hexagonal Ba1 O3 Pd1 (P6₃mc) by AM05 => energy of formation -1.43 eV per atom
monoclinic Co1 Fe3 Ir5 Ni1 (Pm) by PET-OMat-S (machine-learned potential) => energy of formation -0.03 eV per atom
tetragonal Ag1 Ba1 Hf1 Na1 S4 (P4̄2₁m) by MACE-MPA-0 (machine-learned potential) => energy of formation -1.33 eV per atom
TaMo2S2Se4 (P3m1) by r2SCAN-L (remark: doubtful: it includes the strain energy of another functional's geometry) => energy of formation -0.87 eV per atom
rhombohedral S6 Se2 Ti1 W3 (R3̄m) by r²SCAN => energy of formation -0.69 eV per atom
monoclinic Cr2 V1 (P2₁/m) by PET-OMat-S (machine-learned potential) => energy of formation -0.04 eV per atom
tetragonal Cl2 Ge1 O2 Sn1 (P4mm) by r²SCAN (remark: doubtful: it includes the strain energy of another functional's geometry) => energy of formation -1.06 eV per atom
In2S2Se (R-3m) by RPA@r2SCAN => energy of formation -0.73 eV per atom
orthorhombic Be3 Cd2 S3 Se2 (Imm2) by SCAN (remark: doubtful: it includes the strain energy of another functional's geometry) => energy of formation -0.89 eV per atom
monoclinic Ag4 In3 Ni1 (P2/m) by GGA-PBEsol => energy of formation 0.00 eV per atom
orthorhombic V₂P (divanadium phosphide) (Pnma) by PET-OMat-S (machine-learned potential) => energy of formation -0.80 eV per atom
tetragonal Ge1 Ti1 Y1 (P4/nmm) by optB88-vdW (remark: doubtful: it includes the strain energy of another functional's geometry) => energy of formation -0.69 eV per atom
Nb2AgTe4 (P3m1) by r2SCAN+rVV10 => energy of formation -0.41 eV per atom
chalcopyrite CuBSe2 (I-42d) by HSE06 => energy of formation -0.25 eV per atom
Hf4S4Se3Te (P3m1) by r2SCAN+D3(BJ) => energy of formation -1.64 eV per atom
CuNb2O6 (C2/m) by r²SCAN (remark: not the ground state) => energy of formation -2.37 eV per atom
trigonal Hf3 Nb1 Se7 Te1 (P3m1) by optB88-vdW (remark: doubtful: it includes the strain energy of another functional's geometry) => energy of formation -1.23 eV per atom
CoIn2 (Fm-3m) by HSE06 (remark: doubtful: a missing or small moment may come from starting with too little spin, or none) => energy of formation 0.31 eV per atom
orthorhombic Al1 Hf2 Nb1 (Cmcm) by rev-vdW-DF2 (remark: doubtful: it includes the strain energy of another functional's geometry) => energy of formation -0.22 eV per atom
MgHf3Pt2 (P4/mmm) by GGA-PBEsol => energy of formation -0.61 eV per atom
rhombohedral B1 Ga1 P2 (R3m) by revTPSS => energy of formation -0.13 eV per atom
orthorhombic Cd1 Hg3 S1 Te3 (Amm2) by GGA-PBEsol => energy of formation -0.18 eV per atom
orthorhombic C4 Nb1 W3 (Fmm2) by rMS-RPBEl (remark: doubtful: it includes the strain energy of another functional's geometry) => energy of formation -0.14 eV per atom
hexagonal Ag3 Bi1 Ca3 P2 (P6̄) by LDA => energy of formation -0.74 eV per atom
orthorhombic Ge1 Mn4 Si3 Sr2 (Amm2) by HSE06 (remark: doubtful: it includes the strain energy of another functional's geometry) => energy of formation -0.08 eV per atom
KNaNb2Se6 (Cmm2) by MACE-MPA-0 (machine-learned potential) => energy of formation -0.79 eV per atom
orthorhombic Ge1 In2 La6 Sn1 (F222) by r2SCAN+SOC => energy of formation -0.67 eV per atom
trigonal Al1 As1 In2 N2 (P3m1) by PET-OMat-S (machine-learned potential) => energy of formation -0.15 eV per atom
trigonal Co2 Ni1 (P3̄m1) by MACE-MPA-0 (machine-learned potential) => energy of formation 0.01 eV per atom
MgPb2Sn2Te5 (R3m) by r²SCAN => energy of formation -0.49 eV per atom
orthorhombic Ir1 Nb2 O8 Ru1 (Imm2) by LDA => energy of formation -2.33 eV per atom
tetragonal B2 Ga3 P2 Sb3 (I4̄m2) by HSE06 (remark: doubtful: it includes the strain energy of another functional's geometry) => energy of formation 0.09 eV per atom